Computed values

aqueous-phase H2SO5 oxidation of the Si-Si bond in SiH2-Si on a silicon (100) surface modeled by an edge of a ten-atom silicon cage with H termination, 3 further explicit waters, etchant at 1 mol/L, its parts already together, one-step oxidation by ωB97M-V/SMD//B3LYP-D4 (remark: this method missed its lab check; the change with temperature is unreliable) -> Gibbs free energy barrier at 80 °C (largest rise from the reactants or any preceding minimum) 153.6 kJ mol⁻¹, log10 of the pseudo-first-order Eyring rate constant per bond in s⁻¹ at 80 °C and 1 mol/L preassociated etchant -9.9, Gibbs free energy barrier at 130 °C (largest rise from the reactants or any preceding minimum) 163.4 kJ mol⁻¹, log10 of the pseudo-first-order Eyring rate constant per bond in s⁻¹ at 130 °C and 1 mol/L preassociated etchant -8.2
HF attack on the germanium model cluster GeH2(GeH3)-GeH3 with Ge–Ge bond rupture in aqueous solution, no further explicit waters, etchant at 1 mol/L, direct path with no adduct by ωB97M-V/SMD//B3LYP-D4 (remark: this method missed its lab check; the change with temperature is unreliable; ωB97M-V's barriers for Ge and SiGe are far above those from measured etch rates) -> Gibbs free energy barrier at 80 °C (largest rise from the reactants or any preceding minimum) 199.2 kJ mol⁻¹, lg(k/s⁻¹) per bond from Eyring theory at 80 °C and c(etchant) = 1 mol/L -16.6
Si–Ge bond cleavage in SiF3-Ge(GeH3)3 (a cluster model of SiGe) by F⁻ in aqueous solution, 3 further explicit waters, etchant at 1 mol/L, associative path by ωB97M-V/SMD//B3LYP-D4 (remark: this method missed its lab check; the change with temperature is unreliable; rough, as its top isn't a saddle; ωB97M-V's barriers for Ge and SiGe are far above those from measured etch rates) -> Gibbs free energy barrier at 80 °C (largest rise from the reactants or any preceding minimum) 41.8 kJ mol⁻¹, lg(k/s⁻¹) per bond from Eyring theory at 80 °C and c(etchant) = 1 mol/L 6.7
HF2⁻ etching of the Si–Sb bond of SiF3–SbH2 in water, a cluster representation of antimony-doped silicon, 3 further explicit waters, etchant at 1 mol/L, associative path by ωB97M-V/SMD//B3LYP-D4 (remark: this method missed its lab check; the change with temperature is unreliable) -> Gibbs free energy barrier at 80 °C (largest rise from the reactants or any preceding minimum) 34.9 kJ mol⁻¹, lg(k/s⁻¹) per bond from Eyring theory at 80 °C and c(etchant) = 1 mol/L 7.7
Si–O bond cleavage in Si(OSiH3)(OH)F-OSiH3 (SiO2 cluster model) by HF2⁻ and NH4⁺ in aqueous solution, 3 further explicit waters, etchant at 1 mol/L, its parts already together, associative path by ωB97M-V/SMD//B3LYP-D4 (remark: this method missed its lab check; the change with temperature is unreliable) -> Gibbs free energy barrier at 80 °C (largest rise from the reactants or any preceding minimum) 52.0 kJ mol⁻¹, log10 of the pseudo-first-order Eyring rate constant per bond in s⁻¹ at 80 °C and 1 mol/L preassociated etchant 5.2
aqueous oxidation of the Ge-Ge bond of Ge(OGeH3)3-GeH3 (a cluster model of germanium under its native oxide) by H2O2, 3 further explicit waters, etchant at 1 mol/L, multistep oxidation by ωB97M-V/SMD//B3LYP-D4 (remark: this method missed its lab check; the change with temperature is unreliable; ωB97M-V's barriers for Ge and SiGe are far above those from measured etch rates) -> Gibbs free energy barrier at 80 °C (largest rise from the reactants or any preceding minimum) 134.4 kJ mol⁻¹, lg(k/s⁻¹) per bond from Eyring theory at 80 °C and c(etchant) = 1 mol/L -7.0
reaction in which aqueous acid, as H3O⁺, hydrolyzes the Ta–N bond of a TaO(OH)2-NHTaO(OH)2 cluster mimicking an oxidized tantalum nitride surface, 3 further explicit waters, etchant at 1 mol/L, hydrolysis by ωB97M-V/SMD//B3LYP-D4 (remark: this method missed its lab check; the change with temperature is unreliable; the metal has fewer neighbors than in many solids, so may react far more easily than its film; the metal may hold too few waters; ωB97M-V's barriers on metals are below measured ones; forms with a further bridge, which can be much lower, were left out) -> Gibbs free energy barrier at 80 °C (largest rise from the reactants or any preceding minimum) 49.7 kJ mol⁻¹, lg(k/s⁻¹) per bond from Eyring theory at 80 °C and c(etchant) = 1 mol/L 5.5, Gibbs free energy barrier at 160 °C (largest rise from the reactants or any preceding minimum) 51.2 kJ mol⁻¹, lg(k/s⁻¹) per bond from Eyring theory at 160 °C and c(etchant) = 1 mol/L 6.8
the aqueous cleavage of the Si-O bond of Si(OH)3-OB(OH)2 (a cluster model of borosilicate glass) by water (helped by NH3), 3 further explicit waters, etchant at 1 mol/L, associative path by ωB97M-V/SMD//B3LYP-D4 (remark: this method missed its lab check; the change with temperature is unreliable) -> Gibbs free energy barrier at 80 °C (largest rise from the reactants or any preceding minimum) 65.9 kJ mol⁻¹, lg(k/s⁻¹) per bond from Eyring theory at 80 °C and c(etchant) = 1 mol/L 3.1
the aqueous cleavage of the Ta-O bond of TaO(OH)2-OTaO(OH)2 (a cluster model of Ta2O5) by acid hydrolysis with H3O⁺, 6 further explicit waters, etchant at 1 mol/L, hydrolysis by ωB97M-V/SMD//B3LYP-D4 (remark: this method missed its lab check; the change with temperature is unreliable; the metal has fewer neighbors than in many solids, so may react far more easily than its film; the metal may hold too few waters; ωB97M-V's barriers on metals are below measured ones; forms with a further bridge, which can be much lower, were left out) -> Gibbs free energy barrier at 80 °C (largest rise from the reactants or any preceding minimum) 66.2 kJ mol⁻¹, lg(k/s⁻¹) per bond from Eyring theory at 80 °C and c(etchant) = 1 mol/L 3.1, Gibbs free energy barrier at 160 °C (largest rise from the reactants or any preceding minimum) 66.7 kJ mol⁻¹, lg(k/s⁻¹) per bond from Eyring theory at 160 °C and c(etchant) = 1 mol/L 4.9
the aqueous oxidation of the Ge-Ge bond of Ge(GeH3)2(OH)-GeH3 (a cluster model of germanium) by H2O2 with HF, 3 further explicit waters, etchant at 1 mol/L, its parts already together, multistep oxidation by ωB97M-V/SMD//B3LYP-D4 (remark: this method missed its lab check; the change with temperature is unreliable; ωB97M-V's barriers for Ge and SiGe are far above those from measured etch rates) -> Gibbs free energy barrier at 80 °C (largest rise from the reactants or any preceding minimum) 145.8 kJ mol⁻¹, log10 of the pseudo-first-order Eyring rate constant per bond in s⁻¹ at 80 °C and 1 mol/L preassociated etchant -8.7
OH⁻-induced splitting of the Hf–O bond in a water-solvated hafnium silicate cluster (HfF3-OSi(OH)3), 3 further explicit waters, etchant at 1 mol/L, hydrolysis by ωB97M-V/SMD//B3LYP-D4 (remark: this method missed its lab check; the change with temperature is unreliable; the metal has fewer neighbors than in many solids, so may react far more easily than its film; the metal may hold too few waters; ωB97M-V's barriers on metals are below measured ones; forms with a further bridge, which can be much lower, were left out) -> Gibbs free energy barrier at 80 °C (largest rise from the reactants or any preceding minimum) 51.1 kJ mol⁻¹, lg(k/s⁻¹) per bond from Eyring theory at 80 °C and c(etchant) = 1 mol/L 5.3
aqueous cleavage of the Ge-Ge bond of Ge(OGeH3)2(GeH3)-GeH3 (a cluster model of germanium under its native oxide) by F⁻, 3 further explicit waters, etchant at 1 mol/L, direct path with no adduct by ωB97M-V/SMD//B3LYP-D4 (remark: this method missed its lab check; the change with temperature is unreliable; ωB97M-V's barriers for Ge and SiGe are far above those from measured etch rates) -> Gibbs free energy barrier at 80 °C (largest rise from the reactants or any preceding minimum) 129.7 kJ mol⁻¹, lg(k/s⁻¹) per bond from Eyring theory at 80 °C and c(etchant) = 1 mol/L -6.3
aqueous cleavage of the Si-Si bond of Si(NH2)3-SiH3 (a cluster model of silicon-rich nitride) by F⁻, 3 further explicit waters, etchant at 1 mol/L, associative path by ωB97M-V/SMD//B3LYP-D4 (remark: this method missed its lab check; the change with temperature is unreliable) -> Gibbs free energy barrier at 80 °C (largest rise from the reactants or any preceding minimum) 71.4 kJ mol⁻¹, lg(k/s⁻¹) per bond from Eyring theory at 80 °C and c(etchant) = 1 mol/L 2.3
the aqueous cleavage of the Zn-O bond of Zn(OH)(H2O)2-OIn(OH)2(H2O) (a cluster model of an oxide of In, Ga, Zn or Sn, such as IGZO or ITO) by oxalic acid, 3 further explicit waters, etchant at 1 mol/L, a path on which the metal first binds the new group by ωB97M-V/SMD//B3LYP-D4 (remark: this method missed its lab check; the change with temperature is unreliable; the metal has fewer neighbors than in many solids, so may react far more easily than its film; the metal may hold too few waters; ωB97M-V's barriers on metals are below measured ones; forms with a further bridge, which can be much lower, were left out) -> Gibbs free energy barrier at 80 °C (largest rise from the reactants or any preceding minimum) 30.7 kJ mol⁻¹, lg(k/s⁻¹) per bond from Eyring theory at 80 °C and c(etchant) = 1 mol/L 8.3
GeH(GeH3)2-GeH3 + H2SO5 reaction in water (Ge–Ge bond oxidation, Ge cluster model), 3 further explicit waters, etchant at 1 mol/L, its parts already together, one-step oxidation by ωB97M-V/SMD//B3LYP-D4 (remark: this method missed its lab check; the change with temperature is unreliable; B3LYP-D4 and ωB97M-V disagree, so the saddle may be misplaced; probably too high, as this functional overestimates saddles with a long O-O bond; ωB97M-V's barriers for Ge and SiGe are far above those from measured etch rates) -> Gibbs free energy barrier at 80 °C (largest rise from the reactants or any preceding minimum) 153.0 kJ mol⁻¹, log10 of the pseudo-first-order Eyring rate constant per bond in s⁻¹ at 80 °C and 1 mol/L preassociated etchant -9.8, Gibbs free energy barrier at 130 °C (largest rise from the reactants or any preceding minimum) 161.6 kJ mol⁻¹, log10 of the pseudo-first-order Eyring rate constant per bond in s⁻¹ at 130 °C and 1 mol/L preassociated etchant -8.0
the aqueous cleavage of the Si-Si bond of SiH(OH)-Si on an edge of a ten-atom cage cut from silicon and capped with H, as on a (100) face (a cluster model of silicon) by water (helped by H3PO4), 3 further explicit waters, etchant at 1 mol/L, associative path by ωB97M-V/SMD//B3LYP-D4 (remark: this method missed its lab check; the change with temperature is unreliable) -> Gibbs free energy barrier at 80 °C (largest rise from the reactants or any preceding minimum) 105.8 kJ mol⁻¹, lg(k/s⁻¹) per bond from Eyring theory at 80 °C and c(etchant) = 1 mol/L -2.8, Gibbs free energy barrier at 160 °C (largest rise from the reactants or any preceding minimum) 124.0 kJ mol⁻¹, lg(k/s⁻¹) per bond from Eyring theory at 160 °C and c(etchant) = 1 mol/L -2.0
water-induced Ti–N bond breaking at an oxidized titanium nitride surface under aqueous conditions (cluster model: Ti(OH)3-NHTi(OH)3), 3 further explicit waters, in pure water, hydrolysis by ωB97M-V/SMD//B3LYP-D4 (remark: this method missed its lab check; the change with temperature is unreliable; the metal has fewer neighbors than in many solids, so may react far more easily than its film; the metal may hold too few waters; ωB97M-V's barriers on metals are below measured ones; forms with a further bridge, which can be much lower, were left out) -> Gibbs free energy barrier at 80 °C (largest rise from the reactants or any preceding minimum) 12.2 kJ mol⁻¹, log10 k (Eyring, per bond, k in s⁻¹, 80 °C, pure water) 11.1, Gibbs free energy barrier at 160 °C (largest rise from the reactants or any preceding minimum) 15.1 kJ mol⁻¹, log10 k (Eyring, per bond, k in s⁻¹, 160 °C, pure water) 11.1
the aqueous cleavage of the W-O bond of WO2(OH)-OWO2OH (a cluster model of WO3) by water, 3 further explicit waters, in pure water, hydrolysis by ωB97M-V/SMD//B3LYP-D4 (remark: this method missed its lab check; the change with temperature is unreliable; the metal has fewer neighbors than in many solids, so may react far more easily than its film; the metal may hold too few waters; ωB97M-V's barriers on metals are below measured ones; forms with a further bridge, which can be much lower, were left out) -> Gibbs free energy barrier at 80 °C (largest rise from the reactants or any preceding minimum) 36.9 kJ mol⁻¹, log10 k (Eyring, per bond, k in s⁻¹, 80 °C, pure water) 7.4, Gibbs free energy barrier at 160 °C (largest rise from the reactants or any preceding minimum) 39.6 kJ mol⁻¹, log10 k (Eyring, per bond, k in s⁻¹, 160 °C, pure water) 8.2
the aqueous cleavage of the Zn-O bond of Zn(OH)(H2O)2-OZn(OH)(H2O)2 (a cluster model of an oxide of In, Ga, Zn or Sn, such as IGZO or ITO) by HF with H3O⁺, 3 further explicit waters, etchant at 1 mol/L, its parts already together, a path on which the metal first binds the new group by ωB97M-V/SMD//B3LYP-D4 (remark: this method missed its lab check; the change with temperature is unreliable; the metal has fewer neighbors than in many solids, so may react far more easily than its film; the metal may hold too few waters; ωB97M-V's barriers on metals are below measured ones; forms with a further bridge, which can be much lower, were left out) -> Gibbs free energy barrier at 80 °C (largest rise from the reactants or any preceding minimum) 33.9 kJ mol⁻¹, log10 of the pseudo-first-order Eyring rate constant per bond in s⁻¹ at 80 °C and 1 mol/L preassociated etchant 7.8
the aqueous cleavage of the Ge-Si bond of GeH(SiH3)2-SiH3 (a cluster model of SiGe) by HF with H3O⁺, 3 further explicit waters, etchant at 1 mol/L, its parts already together, dissociative path by ωB97M-V/SMD//B3LYP-D4 (remark: this method missed its lab check; the change with temperature is unreliable; ωB97M-V's barriers for Ge and SiGe are far above those from measured etch rates) -> Gibbs free energy barrier at 80 °C (largest rise from the reactants or any preceding minimum) 197.4 kJ mol⁻¹, log10 of the pseudo-first-order Eyring rate constant per bond in s⁻¹ at 80 °C and 1 mol/L preassociated etchant -16.3
HF-assisted water attack on Si(SiH3)3–Br (molecular model of halogen-etched silicon) with Si–Br bond rupture in aqueous solution, 3 further explicit waters, etchant at 1 mol/L, associative path by ωB97M-V/SMD//B3LYP-D4 (remark: this method missed its lab check; the change with temperature is unreliable; another of the molecules may react from a side branch more easily; rough, as its top isn't a saddle) -> Gibbs free energy barrier at 80 °C (largest rise from the reactants or any preceding minimum) 44.6 kJ mol⁻¹, lg(k/s⁻¹) per bond from Eyring theory at 80 °C and c(etchant) = 1 mol/L 6.3
the aqueous cleavage of the Ge-Ge bond of Ge(OGeH3)2(GeH3)-GeH3 (a cluster model of germanium under its native oxide) by OH⁻, 3 further explicit waters, etchant at 1 mol/L, associative path by ωB97M-V/SMD//B3LYP-D4 (remark: this method missed its lab check; the change with temperature is unreliable; ωB97M-V's barriers for Ge and SiGe are far above those from measured etch rates) -> Gibbs free energy barrier at 80 °C (largest rise from the reactants or any preceding minimum) 83.3 kJ mol⁻¹, lg(k/s⁻¹) per bond from Eyring theory at 80 °C and c(etchant) = 1 mol/L 0.5
aqueous reaction of water with the GeO model cluster Ge(OH)-OGeOH that breaks the Ge–O bond, 3 further explicit waters, in pure water, associative path by ωB97M-V/SMD//B3LYP-D4 (remark: this method missed its lab check; the change with temperature is unreliable) -> Gibbs free energy barrier at 80 °C (largest rise from the reactants or any preceding minimum) 39.7 kJ mol⁻¹, log10 k (Eyring, per bond, k in s⁻¹, 80 °C, pure water) 7.0, Gibbs free energy barrier at 160 °C (largest rise from the reactants or any preceding minimum) 55.3 kJ mol⁻¹, log10 k (Eyring, per bond, k in s⁻¹, 160 °C, pure water) 6.3
the aqueous cleavage of the Si-N bond of Si(OSiH3)3-NHSiH3 (a cluster model of silicon oxynitride) by H2F3⁻, 3 further explicit waters, etchant at 1 mol/L, associative path by ωB97M-V/SMD//B3LYP-D4 (remark: this method missed its lab check; the change with temperature is unreliable; ωB97M-V's Si-N barriers are far below those from measured etch rates) -> Gibbs free energy barrier at 80 °C (largest rise from the reactants or any preceding minimum) 63.4 kJ mol⁻¹, lg(k/s⁻¹) per bond from Eyring theory at 80 °C and c(etchant) = 1 mol/L 3.5